Computed values

| Formula | Space group | Case | experiment | Theory | Remark | Result |
|---|---|---|---|---|---|---|
| AlN(110) surface | Fm3̄m | 10.0 Å film | AlN (wurtzite, P63mc): electron affinity = 1.9 eV (298 K) | PBE | - | electron affinity 3.43 eV |
| TiNbGeSi3 | C2 | (100) surface, 6.3 Å film | - | PET-OMAD-S (machine-learned potential) | - | surface energy 1.98 J/m2 |
| Ga₂AlSbAs₂(100) surface | Imm2 | 8.3 Å film | - | LAK | doubtful: it includes the strain energy of another functional's geometry | surface energy 0.66 J/m2 |
| In₂AlAsSb₂ | Imm2 | Zn replacing Al, under -4.5% of biaxial strain in the (001) plane ({001} on the underlying tetragonal axes), 1 in 5 | - | PBE | - | lattice constant a 4.270 Å; lattice constant b 4.308 Å; lattice constant c 19.91 Å; mean distance from the doped site to its 4 nearest neighbours 2.578 Å; change in volume per atom -0.025 % |